According to DD-r²SCAN, the Os_{Cd} defect in zinc-blende CdTe (total magnetization (μB): 1 for q = +1, 2 for q = 0) (remark: the spin is unsure; such barriers missed their lab check, and real ones can be far lower) has a Marcus capture barrier (electron capture at charge +1) of 0.29 eV and a Marcus capture barrier (hole capture at charge 0) of 0.51 eV.
According to HSE06 on r²SCAN geometries, an O atom (bonded to 3 In; to 4 In without the defect; 1.87 Å from the defect) at interstitial H (charge +1; as a hydroxyl; nearest metals In at 2.6 Å, In at 2.7 Å, In at 2.7 Å, In at 2.8 Å and In at 2.8 Å) in a-In-Zn-O (cation ratio In:Zn = 5:1) (remark: such values missed their lab check; a learned potential made the glass) has a quadrupole coupling C_Q of ¹⁷O of 4.36 MHz.
At the HSE06 level, the Fe_{Mg} defect in rock-salt MgO (total magnetization (μB): 5 for q = +1, 4 for q = 0) shows a transition level above valence band (+1/0) of 2.99 eV and a transition level below conduction band (+1/0) of 3.55 eV.
At the r²SCAN level, an N dangling bond (backed by two Si) near the interface of Si3N4 on the polar faces of Al0.25Ga0.75N (2.7 Å into the amorphous Si3N4 from interface 1, the metal face, (0001), of Al0.25Ga0.75N against Si3N4, total charge 0, reaction: N• + H2 → N-H + H) (remark: one path at one site in one model; not checked against measurements) shows a reaction energy from separated reactants to separated products of -0.04 eV.
At the PBEsol on HSE06 geometries level, the (Zr_{Si}–C_{Si}) defect complex in α-quartz SiO2 (charge +1, spin 1/2, about C1 symmetry, nucleus: O with 2 Si at 1.60 to 1.63 Å, 2.52 Å from the atom with the most spin) shows an isotropic ¹⁷O hyperfine coupling a of -1.00 MHz, an axial ¹⁷O hyperfine coupling b (A∥ = a + 2b) of -19.5 MHz, a quadrupole coupling eQVzz/h of ¹⁷O of -4.26 MHz and a net spin on the atom (in its Voronoi cell) of 0.116 electrons.
At the rev-vdW-DF2//r²SCAN+rVV10 level, the reaction OH(surface) + 1/2 Cl2(g) → Cl(surface) + 1/2 O2(g) + 1/2 H2(g) on OH/H-terminated GaN(10-10) (OH on every top Ga, H on every top N) with 1.0 OH nm⁻² exchanged for Cl (0.99 nm² slab cell) (remark: not checked against measurements) shows a mean reaction energy (from zero up to this coverage) of 1.03 eV.
According to r²SCAN, interstitial H near the interface of SiO2 on Si0.5Ge0.5(001) strained to Si (0.6 Å into the amorphous SiO2 from interface 1, bonded to 1 Si at charge +1, bonded to 1 Si at charge -1, Fermi level at the VBM of Si0.5Ge0.5, against H2 molecules) (remark: one site in one model; includes a wider rearrangement of the stack; not checked against measurements) has a formation energy (charge +1) of 0.10 eV.
At the B2GP-PLYP-D3(BJ)//ωB97X-D3(BJ) level, the gas-phase ion-pair formation e⁻ + Hdmae → NMe2⁺ (rearranged) + CH2CH2OH⁻ + e⁻ (parent molecule: 2-dimethylaminoethanol) (remark: not checked against measurements) shows a thermochemical threshold energy at 0 K of 8.48 eV.